Simulation summary

Ga in place of Ag at a Σ5 symmetric tilt grain boundary in FCC Ag (boundary plane (310), tilt axis [001]), one Ga atom per 0.27 nm² of boundary, pulled along its normal at 0 K with the lateral lattice held, 40-site bicrystal 4.1 Å across at its narrowest with boundaries 13 Å apart; RPBE (remark: not checked against measurements; too small to tell from the scatter between runs); relative change in theoretical tensile strength from the clean GB: 7.8 %
Pb in place of Cu at a Σ5 symmetric tilt grain boundary in FCC Cu (boundary plane (310), tilt axis [001]), one Pb atom per 0.20 nm² of boundary, pulled along its normal at 0 K with the lateral lattice held, 40-site bicrystal 3.6 Å across at its narrowest with boundaries 12 Å apart; DFT (PBEsol) (remark: not checked against measurements); relative change in theoretical tensile strength from the clean GB: -30.3 %
interstitial C at the Σ3 (111)[1-10] symmetric tilt grain boundary in bcc Mo, one C atom per 0.17 nm² of boundary, pulled along its normal at 0 K with the lateral lattice held, 30-site bicrystal 4.5 Å across at its narrowest with boundaries 14 Å apart; r2SCAN meta-GGA (remark: not checked against measurements; the boundary with C gave way in part first, so it may depend much on the loading steps; too small to tell from the scatter between runs); relative change in theoretical tensile strength from the clean GB: 1.6 %